Simulation summary

PBE predicts that a slab cut parallel to the (001) plane of W2MoSi6 (~10 Å slab cut parallel to {100} of the tetragonal parent structure, with Hf occupying the outermost W sites) has a work function of 4.25 eV.
r²SCAN+D3(BJ) gives a 2D sheet of ordered Sn0.5Ge0.5Se2 (space group P2/m) (3 layers thick) an electron affinity of 5.76 eV.
revPBE gives substitutional S on the Br site (S_Br) (site 2 of 2) in CsBrF4 (space group C2/m) (1 in every 4 substituted) (remark: doubtful: it includes the strain energy of another functional's geometry) a substitution energy of -0.79 eV.
PBEsol predicts that a slab cut parallel to the (001) plane of InI (thickness ≈ 12 Å) has an ionization energy of 5.13 eV.
PBEsol gives the (100) surface of VNbO4 (space group Imm2) (4.0 Å film) an ionization energy of 4.14 eV.
HSE06@PBE gives AlBN2 (space group R3m) a calculated widest gap near the Fermi level of 4.539 eV and a calculated gap between filled and empty levels of 4.539 eV.
PBE+U predicts that HfZr2TiO8 (space group Amm2) (remark: doubtful) has a mean electron mass of 1.58 m_e.
LDA (VWN) predicts that ZrSnS4 (space group C2/m) has a calculated band gap of 0.00 eV.
PBEsol gives a neutral Al-on-P antisite (Al_P) in ordered Al0.75Ga0.25P (space group P-43m) (32 atoms per supercell) a net spin moment of the cell of 2 μB and a largest spin moment on one atom of 0.196 μB.
EAM (force field) gives Co2PtPdNi8 (space group Pm) a shear modulus (Hill average) of 67.08 GPa, a Young's modulus (Hill average) of 179.6 GPa, a highest zone-centre vibration of the computed cell of 299.5 cm⁻¹, a Poisson's ratio (Hill average) of 0.338, a longitudinal speed of sound in a polycrystal of 5.067 km/s and a transverse speed of sound in a polycrystal of 2.505 km/s.
PBEsol predicts that Rb2MnF4 (space group Fmmm) has a largest spin moment on one atom of 4.487 μB.
LDA gives a neutral W vacancy (V_W) (site 1 of 2) in NbW2MoSi8 (space group P2/m) (24 atoms per supercell) a mean outward shift of the defect site's first shell of neighbours of -0.036 Å and a largest shift of a host atom of 0.057 Å.
PBEsol gives substitutional Ta on the Nb site (Ta_Nb) in KSrNbPO6 (space group F-43m) (1 in every 4 substituted) a density of states within about 0.4 eV of the Fermi level of 0.370 states/eV per atom.
PET-MAD-S 1.6 (machine-learned potential) gives substitutional Cl on the S site (Cl_S) in Na4CaCS (space group P-6m2) (1 in every 4 substituted) a substitution energy of -0.42 eV.
PBEsol gives the (100) CoNiCu surface (space group I4mm) (6.2 Å slab) a surface energy of 2.54 J/m2.
PBE gives NaIn (space group Pm-3m) an energy of formation of -0.07 eV/atom.